transition-state theory on r2SCAN+rVV10 run on bare W(110), reaction MoOF4 → MoOF3* + F* at a full inhibitor layer of acetylacetone (enol) (bound by Hacac → C5H7O2* + ½ H2; 2.7 per nm²), 1.48 nm² cell, gas at 10 Pa (remark: not checked against measurements; other bonds change too; with estimated vibrations) finished: log10 of the reverse rate constant in s⁻¹ at 400 °C = 4.5
transition-state theory on optB88-vdW//r2SCAN+rVV10 run on bare TiN(100), reaction [C4H9S]* + MoOCl4 → Cl* + [C4H9S]MoOCl3 at a full inhibitor layer of butanethiol (bound by BuSH → C4H9S* + ½ H2; 5.6 per nm²), 1.78 nm² cell, gas at 10 Pa (remark: not checked against measurements; from a constrained structure, not a true saddle; in the adsorbed product the ligand only bridges to the surface; other bonds change too; the products lie above the transition state; the reference layer relaxed to a lower form; the top may be a constrained point on the way into the layer; with estimated vibrations) finished: log10 of the reverse rate constant in s⁻¹ at 400 °C = 5.9
transition-state theory on HSE06-D3(BJ)//r2SCAN+rVV10 run on amorphous Al2O3 with 7.2 OH per nm², reaction O-[C3H9Si]* + Mo(NtBu)2(NMe2)2 → O-Mo(NtBu)2(NMe2)* + [C3H9Si]NMe2 (Mo(NtBu)2(NMe2)2 = bis(tert-butylimido)bis(dimethylamido)molybdenum) at a full inhibitor layer of (dimethylamino)trimethylsilane (bound by SiMe3(NMe2) + H* → SiC3H9* + C2H7N; 2.7 per nm²), 1.11 nm² cell, gas at 10 Pa (remark: not checked against measurements; one patch of a glass that a learned potential made; the slab has a lower form; with estimated vibrations) finished: log10 of the reverse rate constant in s⁻¹ at 250 °C = 4.4, log10 γ (γ = reaction probability per collision) at 250 °C = -24.4
transition-state theory on rev-vdW-DF2//r2SCAN+rVV10 run on bare Ru(0001), reaction Ru(EtCp)(NC4H4) → C11H12NRu* + H* (by C-H scission; Ru(EtCp)(NC4H4) = (ethylcyclopentadienyl)(pyrrolyl)ruthenium) at a full inhibitor layer of aniline (bound by aniline → C6H6N* + ½ H2; 1.9 per nm²), 1.57 nm² cell, gas at 10 Pa (remark: not checked against measurements; a spectator ligand has slipped on or left its metal; no path to this product was searched; the inhibitors move aside, over an unknown barrier; with estimated vibrations) finished: log10 of the reverse rate constant in s⁻¹ at 250 °C = 6.3
transition-state theory on rev-vdW-DF2//r2SCAN+rVV10 run on amorphous HfO2 with 6.7 OH per nm², reaction [C2H5O]* + HfI4 → I* + [C2H5O]HfI3 at a full inhibitor layer of ethanol (bound by EtOH + OH* → C2H5O* + H2O; 5.9 per nm²), less one molecule per cell,, 1.19 nm² cell, gas at 10 Pa (remark: not checked against measurements; a lower path may exist; from a constrained structure, not a true saddle; in the adsorbed product the ligand only bridges to the surface; one patch of a glass that a learned potential made; the top may be a constrained point on the way into the layer; with estimated vibrations) finished: log10 of the reverse rate constant in s⁻¹ at 250 °C = 0.4
transition-state theory on optB88-vdW//r2SCAN+rVV10 run on bare Mo(110), reaction [C4H9O3P]H* + MoO2Cl2 → [C4H9O3P]MoOCl2(OH)* at a full inhibitor layer of butylphosphonic acid (bound by BuPO3H2 → PC4H10O3* + ½ H2; 5.9 per nm²), 1.54 nm² cell, gas at 10 Pa (remark: not checked against measurements; a higher saddle may lie on the way; with estimated vibrations) finished: log10 of the reverse rate constant in s⁻¹ at 400 °C = -7.8, log10 γ (γ = reaction probability per collision) at 400 °C = -22.5